Calculated properties

LC-ωPBE-D3(BJ)/SMD//B3LYP-D4 run on aqueous cleavage of the Si-Si bond of Si(OH)3-SiH2BH3⁻ (a cluster model of boron-doped silicon) by water, 3 further explicit waters, in pure water, associative path (remark: this method missed its lab check) finished: reactant-complex free energy at 25 °C, referenced to the free reactants = 12.3 kJ mol⁻¹, free energy of TS1 with respect to the isolated reactants at 25 °C (Si–O formation with 2 H transfers) = 109.3 kJ mol⁻¹, ΔG of the adduct intermediate with respect to the separate reactants at 25 °C = 107.5 kJ mol⁻¹, ΔG‡ measured from the separated reactants at 25 °C (TS2: Si–Si scission and H transfer) = 172.3 kJ mol⁻¹, G_rel of the product complex (25 °C, reference: infinitely separated reactants) = -87.2 kJ mol⁻¹
transition-state theory with Eckart tunneling on CCSD(T)//ωB97X-D3(BJ) (ωB97X-V for some structures) run on gas-phase ligand exchange between WH(O)F₃ and SiH₄ to form WH₂(O)F₂ and SiH₃F (remark: not checked against measurements; part of the path wasn't followed, so the barrier may be higher; its basis overbinds saddles with such heavy atoms, so the barrier is probably too low) finished: decadic logarithm of the reaction rate constant in cm³ per molecule per second at 100 °C in the high-pressure limit = -23.3, decadic logarithm of the reaction rate constant in cm³ per molecule per second at 200 °C in the high-pressure limit = -21.2, decadic logarithm of the reaction rate constant in cm³ per molecule per second at 300 °C in the high-pressure limit = -19.8, decadic logarithm of the reaction rate constant in cm³ per molecule per second at 400 °C in the high-pressure limit = -18.8
DD-PBE0 on HSE06 geometries run on 4H-silicon carbide, F at an interstitial site neighboring a vanadium dopant on a Si site, 4H polytype, charge +1, spin 1/2, on the quasi-cubic site of Si, about C1 symmetry, nucleus: Si with 4 C at 1.87 to 1.89 Å, 3.22 Å from the atom with the most spin finished: integrated spin magnetization in the atom's Voronoi volume = 0.002 electrons
HSE06 run on α-aluminium fluoride, Mn at an interstitial site (Mnᵢ) (remark: a lower state may be missing; this method missed its lab check on levels) finished: ZPL for capture of a valence-band hole (initial charge state +1) = 7.79 eV, Franck–Condon relaxation energy on hole trapping by the +1 charge state = 1.54 eV, mean phonon energy E_ph for capture of a hole by the +1 charge state = 64 meV, lower limit of the Huang-Rhys parameter for hole capture at q = +1 = 24.1, classical hole capture barrier (q = +1) = 6.37 eV, peak emission energy E_em for hole capture at charge +1 (if radiative) = 6.25 eV
r2SCAN ΔSCF on r2SCAN+rVV10 geometries run on Ir(111), with a quarter layer of O in fcc hollows (2×2), Cl atom (bonded to Mo, and to Ir of the surface; one of 2 alike) of intact adsorbed MoCl5, coverage 0.98 per nm² (remark: its lab check passed, but had no case like this; may be in another magnetic state; at best metastable, as a reacted form is lower; a bond of the surface opens) finished: BE(Cl 2p3/2) relative to the Fermi edge with single-line experimental calibration = 197.48 eV
RPBE run on single Al atom adsorbed at an A-type, square-microfaceted step of Hf(0001) (remark: the same calculation in r2SCAN+rVV10 missed its lab check on barriers; the slab's magnetism may be an artefact) finished: barrier to adatom hopping along the ascending step edge, on the lower terrace side = 0.568 eV
r2SCAN+rVV10 on rev-vdW-DF2 geometries run on bare (101̄0)-oriented GaN surface, ordered monolayer of the carboxylic acid C7HF5O2 (R-COOH → RCOO* + H*, R = pentafluorophenyl, H* on a surface anion) (remark: not checked against measurements; a small difference, which magnifies errors) finished: energy change per molecule added on taking the packing density from 2.43 to 3.04 per nm² (negative if energy is released) = -4.2 eV, energy change per molecule added on taking the packing density from 3.04 to 4.06 per nm² (negative if energy is released) = -3.1 eV
HSE06 on r2SCAN geometries run on Si [Fd-3m], interstitial Ni at the Frank partial of vacancy type, Burgers vector 1/3⟨111⟩, line along ⟨110⟩, fault plane (111), core structure: 5/7 ring, with every atom fourfold, one defect per 15.4 Å of line (remark: not checked against measurements) finished: most stable charge state at the dislocation core with the Fermi level at mid-gap = 0.00 e, ground-state charge of the defect in bulk material away from the dislocation, E_F at the middle of the band gap = 0.00 e
ωB97M-V/C-PCM//B3LYP-D4 run on aqueous oxidation of the Si-Ge bond of SiH2-Ge on an edge of a ten-atom cage cut from silicon and capped with H, as on a (100) face, with Si elsewhere (a cluster model of SiGe) by HO2⁻, 3 further explicit waters, etchant at 1 mol/L, multistep oxidation (remark: this method missed its lab check; ωB97M-V's barriers for Ge and SiGe are far above those from measured etch rates) finished: largest free energy barrier at 25 °C measured from the reactants or any preceding minimum = 43.8 kJ mol⁻¹, log₁₀(k_TST/s⁻¹) per bond (25 °C, [etchant] = 1 M) = 5.1
HSE06 run on ordered Hf₀.₅Zr₀.₅O₂ [Pc], W–F defect pair (W_{Hf}–F_{O}), polar orthorhombic phase, Hf and Zr in alternate (001) planes, charge 0, spin 3/2, on the O site with 2 Hf and 1 Zr at a mean 2.11 Å, about C1 symmetry, nucleus: W with 5 O at 2.04 to 2.16 Å and 1 F at 2.20 Å, part of the defect and with the most spin (remark: transition-metal guests' couplings missed their lab check; much of the isotropic part may be the PAW potential's error; the PAW potential made test molecules' isotropic parts too large; the orbital term is left out, and may be large; the isotropic part lacks core polarization; in a test radical the isotropic part was over 25% off the all-electron value) finished: principal ¹⁸³W hyperfine coupling constant (smallest in magnitude) = -136 MHz, ¹⁸³W A-tensor principal component with the second-largest absolute value = -142 MHz, largest-magnitude principal value of the ¹⁸³W hyperfine tensor = -147 MHz
r2SCAN + Landauer transport run on Mo solutes at the symmetric Σ11 (113)[11̄0] tilt boundary in fcc Rh, substituting for Rh, 8.35 solute atoms per nm² (remark: this method missed its lab check on pure metals' clean boundaries; the solute hardly binds there; the solute's site lies off the boundary plane; may not be converged) finished: ΔRA relative to the clean boundary = 0.299 fΩ m², RA = 0.493 fΩ m², mean reflection coefficient for electrons = 53.7 %, G/A (Landauer) = 1.090 ×10¹⁵ S/m²
PBEsol on rescaled r2SCAN geometries run on AuAl₂ (purple plague) [Fm3̄m], P interstitial migration, at rest P takes a site of Au and pushes that atom out (remark: not checked against measurements; the lowest interstitial has a host atom off its site, which may take a high barrier to reach; in the undisturbed crystal it would dissolve less, bind to vacancies more strongly and perhaps move faster; reaching this path from the most stable site may cost more) finished: classical energy barrier to three-dimensional migration (no ZPE) = 1.05 eV, ZPE-corrected 3D migration barrier (ZPE from r2SCAN) = 1.05 eV
r2SCAN on HSE06 geometries run on beta-gallium(III) oxide, vacancy–Ca defect pair (V_{O}–Ca_{Ga}), charge +2, spin 1/2, on the Ga site with 4 O at a mean 1.84 Å and the O site with 3 Ga at a mean 1.91 Å, about C1 symmetry, nucleus: Ga with 4 O at 1.82 to 1.85 Å, 3.33 Å from the atom with the most spin finished: ⁶⁹Ga quadrupole coupling constant = 17.0 MHz, integrated spin magnetization in the atom's Voronoi volume = -0.002 electrons
r2SCAN+rVV10 run on β-Si₃N₄(0001) functionalized with NH₂ at 6.0/nm² and NH at 6.0/nm², band of the antisymmetric Si-C stretch of CH3 bonded to Si (mixed with the rock of CH3 bonded to Si; skeletal bend at Si bonded to two C and two N; the higher in wavenumber of 2 such; one mode per cell) at the reacting site after the step N-H* + SiMe2(NMe2)2 → N-SiMe2(NMe2)* + HNMe2, 1.5 nm² cell (remark: such values missed their lab check in r2SCAN+rVV10; the product may have lower forms) finished: ω_harm = 782 cm⁻¹, harmonic wavenumber after deuteration (H → D) = 695 cm⁻¹
HSE06 on r2SCAN geometries run on F-43m 3C-SiC with Zn impurities filling 6.25% of the C sites (N_Zn = 3.0×10²¹ cm⁻³), periodic array of neutral dopants, at the undoped r2SCAN lattice, no spin-orbit coupling (remark: not checked against measurements; the valence band edge is ill-defined) finished: computed ⟨E⟩ − E_v of the majority-spin impurity band in the bandgap = 1.17 eV, computed bottom of the majority-spin impurity band in the band gap, measured from the valence band maximum = 0.76 eV, computed upper edge of the majority-spin impurity band in the gap, measured from the valence band maximum = 1.67 eV, fractional occupation of the majority-spin impurity band in the band gap = 100 %, proportion of the impurity-induced majority-spin gap states residing on zinc = 27 %, proportion of the impurity-induced majority-spin gap states on the zinc atom's nearest neighbours = 29 %
r2SCAN+rVV10 run on NaCl-type MgO–ZnO superlattice with (111) orientation, 2 and 2 cation planes in turn, stress-free, space group R-3m (remark: not checked against measurements) finished: average bond length d_av of Mg = 2.096 Å, shortest Mg–ligand distance = 2.089 Å, ECoN(Mg) = 6, largest magnesium shift from the ideal position = 0.01 Å, average bond length d_av of Zn = 2.128 Å, shortest Zn–ligand distance = 2.123 Å